DFT results

r2SCAN meta-GGA predicts that a freestanding (001) thin film (t = 2.14 nm) of Al3Ru2 in I4/mmm, #139 (slab of 15 atomic layers cleaved to leave Al 1.26 Å above the underlying Ru plane on each face) (remark: this method missed its lab check on elements' work functions) has a work function of 3.29 eV. RPBE//r2SCAN+rVV10 predicts that the removal of one surface atom as GeH2(g) on Si0.5Ge0.5(100)-(2×1), with one H on each dimer atom, after adsorbing 3.3 HCl per nm² (1.23 nm² cell) (remark: not checked against measurements; a rebuilt layer, which a real surface needn't reach; an upper bound; one random arrangement of the alloy) has a removal energy (at the easiest site found, with any ligands taken from the surface) of 1.90 eV. PBEsol on r2SCAN+rVV10 geometries gives a freestanding Hf0.5Zr0.5O2 membrane with (111) faces and 6 cation layers, derived from the polar oIII polymorph (Pca2_1) (polar axis c, Hf and Zr in alternate planes, with 1 × (OH⁻ added on the positive face and H⁺ added on the negative face), doped with 1 Sr for Hf and 1 O vacancy per 45 Å² cell, dopants in the middle layers) (remark: not checked against measurements; the doped film is only metastable; includes a rearrangement of a face; sensitive to the arrangement of H; its sign can depend on which middle layer the dopants took) a change on doping in the vacuum-level step (polarization's positive face minus polarization's negative face) of 0.99 eV. DD-PBE0 on HSE06 geometries predicts that the Ta-La pair (Ta_{Hf}–La_{Zr}) in HfO4Zr in Pc, #7 (polar orthorhombic phase, Hf and Zr in alternate (001) planes, charge -1, spin 1/2, about C1 symmetry, nucleus: Hf with 7 O at 2.05 to 2.26 Å, 3.83 Å from the atom with the most spin) (remark: hardly checked against measurements for such a metal; the isotropic part lacks core polarization) has an isotropic ¹⁷⁷Hf hyperfine coupling a of 3.67 MHz and an axial ¹⁷⁷Hf hyperfine coupling b (A∥ = a + 2b) of 0.43 MHz. HSE06 ΔSCF on r2SCAN geometries gives an O atom (of a hydroxyl; neighbours Zn at 2.13 Å (which has 4 O), In at 2.24 Å (6 O), In at 2.40 Å (5 O); H at 0.990 Å; 0.99 Å from the defect) at interstitial H (charge +1; as a hydroxyl; nearest metals Zn at 2.2 Å, In at 2.6 Å, In at 2.7 Å, In at 2.7 Å and In at 2.9 Å) in amorphous InZnO_x (In/Zn = 1/1) (remark: a learned potential made the glass; without the cell's charged background, about 0.2 eV higher per unit of positive charge) a core-level O 1s binding-energy shift (relative to its element's mean in the defect-free film) of 1.27 eV. r2SCAN meta-GGA predicts that the Ta_Cu–F_Cu defect pair in Cu in Fm-3m, #225 (108-site supercell, pair separation 4.44 Å, ideal site separation 4.37 Å, 1 common host neighbor) has a change in the relaxation volume on pairing of 0.0 Å³, a largest displacement of a host atom of 0.07 Å, a Bader charge of Ta of 1.17 e, a shortest Ta-Cu distance of 2.57 Å, a displacement of Ta off the lattice site of 0.01 Å and a Bader charge of F of -0.75 e. RPBE//rev-vdW-DF2 gives the reaction TiF4* + H* → TiF3* + HF* on Al-terminated Al3Ti(110) precovered with 17.1 H per nm² (1.4 nm² cell) (remark: the layer rearranges into a higher form than its reference, and a lower one may exist; the search may have missed a lower arrangement of the layer; the barrier may be too low, as DFT didn't follow the whole path; a lower path may have been missed; a lower minimum lies just before the saddle; only an estimate, as no saddle converged) an activation barrier from the separately adsorbed reactants of 2.18 eV. r2SCAN on r2SCAN+rVV10 geometries predicts that a surface Ga atom (bonded to 4 O, and to N of the adsorbate; 1.0 Å below the adsorbate-free surface's top heavy atom) beside the adsorbed product of the step O-Hf(NMe2)3* + H2O → O-Hf(NMe2)2(OH)* + HNMe2 (earlier: Hf(NMe2)4 binds at O-H and loses NMe2 as HNMe2) on amorphous InGaZnO4 with 6.9 OH per nm² (coverage 0.86 per nm²) (remark: one small patch, and a learned potential made the glass; the surface is metastable, as it has a lower form; the product may have lower forms) has a Bader charge of Ga (ground state) of 1.88 e and a Bader charge of Ga (with the core hole, counting its charge) of 2.25 e. r2SCAN meta-GGA gives a Zn atom (bonded to 4 O; to 5 O without the defect; 2.65 Å from the defect) at interstitial H (charge -1; as a hydroxyl; nearest metals Zn at 2.4 Å, Zn at 2.6 Å, Zn at 2.6 Å, Zn at 2.6 Å and Zn at 2.7 Å) in amorphous Ga-Zn oxide (Ga:Zn = 1:2) (remark: such values missed their lab check; a learned potential made the glass; metals trap two of the electrons, and in HSE06 such forms are almost never as stable as charge +1; includes a lasting rearrangement of the glass) a quadrupole coupling C_Q of ⁶⁷Zn of 24.2 MHz and a field-gradient asymmetry η of 0.89. HSE06 hybrid DFT gives tetragonal (P42/nmc) ZrO2 co-doped with 6.25 at.% Mg and 12.5 at.% Nb (cation basis) (stress-free, Zr26Nb4Mg2O64 SQS supercell, one configuration) (remark: not checked against measurements; the tetragonal cell is distorted, and is tetragonal only on average) a calculated band gap (counting any defect levels) of 4.85 eV. harmonic transition-state theory on rev-vdW-DF2 gives the reaction Co(iPr-dad)2* → Co(CH3CH(CH3)NCHCNCH(CH3)CH3)(iPr-dad)* + H* on Co/Si-terminated CoSi(100) precovered with 5.1 Cl per nm² (1.56 nm² cell, iPr-dad: 1,4-diisopropyl-1,4-diazabutadiene) (remark: this method missed its lab check on clean surfaces' barriers; the barrier may be far too high, as the path may not begin at the reactant's lowest pose; any barrier to entering the layer is left out; may be too fast, as any rise to the separated fragments isn't counted) a log10 of the reaction probability per collision from the gas (300 °C, if the layer doesn't block it) of -0.1. HSE06 on r2SCAN geometries predicts that an O atom (bonded to 2 In and 1 Zn at 1.93 to 2.12 Å) (the lower in coupling of 2 such) in amorphous In-Zn oxide (In:Zn = 2:1) (defect-free, quenched sample 8) (remark: such values missed their lab check; a learned potential made the glass) has a quadrupole coupling C_Q of ¹⁷O of 4.20 MHz. ωB97M-V/SMD//B3LYP-D4 predicts that the Ga(OH)F(H2O)-NHGa(OH)2(H2O) cluster model of GaN at the first transition state of gallium–nitrogen bond scission by HF2⁻ in water (3 further explicit waters, etchant at 1 mol/L, a path on which the metal first binds the new group; at this point: Ga-F forms) has a Ga-N Wiberg bond order (bond to the leaving group) of 0.51, an intrinsic atomic orbital charge on the central Ga of 1.36 e, an intrinsic atomic orbital charge on the leaving N of -0.96 e and a Ga-F Wiberg bond order (forming bond) of 0.10. HSE06 on r2SCAN+rVV10 geometries gives lanthanum-doped ZrO2, monoclinic P21/c polymorph, 6.25% cation-site substitution, 1.56% of O sites vacant as compensation (in-plane cell vectors of the polar phase's (001) plane scaled by 0% biaxial strain, own orientation of lowest energy, one special quasi-random Zr30La2O63 cell) (remark: not checked against measurements) an energy relative to the polar Pca21 film of -26.7 meV per formula unit. r2SCAN meta-GGA predicts that cleavage through a sheet of Sc on Mo sites in the (100) plane of Mo in Im-3m (2.52 Sc per nm² or 1 per 4 primitive cells of the plane, neutral cell, cut between atomic planes 1.58 Å apart) (remark: this method missed its lab check; r2SCAN probably overstates the clean faces' magnetism) has a change in the relaxed work of separation per Sc atom (its segregation energy from the crystal to the new surface, negative if it embrittles) of -1.58 eV and a relative change in the relaxed work of separation (from the pure crystal's) of -9.3 %. HSE06 hybrid DFT gives an interstitial K atom in CN4Si2 in Aea2, #41 (remark: this charge state isn't settled) a distance from the K atom to its nearest neighbour, N (charge -1) of 2.58 Å and a distance from the K atom to its nearest neighbour, N (charge -3) of 2.67 Å. r2SCAN meta-GGA predicts that the Si-Si pair (Si_{Hf}–Si_{Hf}) in m-HfO2 (ground-state configuration in each charge state) (remark: the supercell may bias an open shell's anisotropy; not checked against measurements) has a lowest principal value of the elastic dipole (positive if it expands the crystal) (charge +1, Fermi level at the valence band top) of -15.1 eV, a middle principal value of the elastic dipole (positive if it expands the crystal) (charge +1, Fermi level at the valence band top) of -4.3 eV and a highest principal value of the elastic dipole (positive if it expands the crystal) (charge +1, Fermi level at the valence band top) of 2.7 eV. r2SCAN meta-GGA predicts that an O atom (bonded to 1 In and 2 Ga; 3.61 Å from the defect) at interstitial H (charge -1; as a hydroxyl; nearest metals Ga at 2.5 Å, In at 2.6 Å, In at 2.7 Å, In at 3.0 Å and In at 3.2 Å) in amorphous 2:3:1 indium-gallium-zinc oxide (remark: not checked against measurements; a learned potential made the glass; it may ionize in a larger cell; metals trap two of the electrons, and in HSE06 such forms are almost never as stable as charge +1; without the cell's charged background, about 0.2 eV higher per unit of positive charge; with the core hole its sign may differ) has an initial-state O 1s binding-energy shift (relative to its element's mean in the defect-free film) of -0.15 eV and an initial-state O 1s binding-energy shift (relative to the same atom without the defect) of -0.01 eV. HSE06 ΔSCF on r2SCAN+rVV10 geometries predicts that a surface Si atom (bonded to O and 2 Si, and to O of the adsorbate; 1.4 Å below the adsorbate-free surface's top heavy atom) beside reacted SOCl2 (split into Cl2S (with no bond to the surface) and O (on Si)) on (2×1)-reconstructed Si(100) surface with one Si–OH and one Si–H per dimer, all Si–OH on the same side of the row (coverage = 0.85/nm2) (remark: its lab check passed, but had no case like this; the surface is metastable, as it has a lower form; other products may be lower) has a core-level Si 2p3/2 binding energy (from the vacuum level of the adsorbate-free surface, calibrated to one measured line) of 105.34 eV and a core-level Si 2p3/2 binding-energy shift (relative to the substrate's own line) of 1.66 eV. DD-PBE0 on HSE06 geometries predicts that O on N's site next to S on N's site in wurtzite AlN in P63mc (charge +1, spin 1/2, about C1 symmetry, nucleus: S with 4 Al at 2.21 to 2.28 Å, part of the defect, 2.28 Å from the atom with the most spin) (remark: this charge is never the stable one; the isotropic part lacks core polarization) has an isotropic ³³S hyperfine coupling a of -0.79 MHz and an axial ³³S hyperfine coupling b (A∥ = a + 2b) of 0.04 MHz. ωB97M-V//ωB97X-D3(BJ) gives the gas-phase formation of PtHCl(CO)2 and GeH3Cl from PtCl2(CO)2 and GeH4 via ligand exchange (remark: not checked against measurements) a transition-state enthalpy at 298 K (relative to the separated reactants, singlet path, step 2 of 2) of 94.8 kJ/mol. PBEsol ΔSCF on r2SCAN+rVV10 geometries predicts that an N atom (bonded to 3 C, and to Ge of the surface) of intact adsorbed NMe3 on Ge(100)-p(2×2) (clean, buckled dimers) (coverage = 0.78/nm2) has a core-level N 1s binding energy (from the vacuum level of the adsorbate-free surface, calibrated to one measured line) of 405.68 eV. LAK on r2SCAN geometries predicts that an O atom (bonded to 2 In, 1 Ga and 1 Zn; 3.57 Å from the defect) at an O vacancy (charge +2; the missing O was bonded to 2 In, 1 Ga and 1 Zn; nearest metals Zn at 2.2 Å, Ga at 2.3 Å, In at 2.5 Å, In at 2.5 Å and Ga at 3.2 Å) in amorphous 4:1:1 indium-gallium-zinc oxide (remark: such values missed their lab check; a learned potential made the glass; includes a lasting rearrangement of the glass) has a quadrupole coupling C_Q of ¹⁷O of 2.77 MHz. HSE06 on r2SCAN geometries predicts that an O atom (bonded to 2 Ga and 1 Zn at 1.83 to 1.91 Å) in amorphous GaZnO_x (Ga/Zn = 2/1) (quenched structure 8, no defects) (remark: such values missed their lab check; a learned potential made the glass) has a quadrupole coupling C_Q of ¹⁷O of 5.61 MHz.